DFT results

Task: estimate the PBEsol result for the (10-10) surface of TiReSi (P-62m) (13.7 Å film).
Answer: surface energy 3.04 J/m2

Q: What does LDA give for a (11-20)-oriented surface of Ga2AlAs3 (No. 156) (film thickness 4.0 Å) (remark: doubtful: it includes the strain energy of another functional's geometry)?
A: The surface energy is 0.69 J/m2.